Simulation summary

We ran HSE06 hybrid DFT on V_GaH_2 near the interface of amorphous HfO2 on amorphous InGa3Zn2O8 (3.0 Å into the amorphous InGa3Zn2O8 from interface 1) (remark: one site in one model; includes a wider rearrangement of the stack; not checked against measurements) and found that its Eb (positive = bound) vs. 2 isolated interstitial H atoms 4.9 Å into a-InGa3Zn2O8, EF at the CBM of a-InGa3Zn2O8 is 1.16 eV.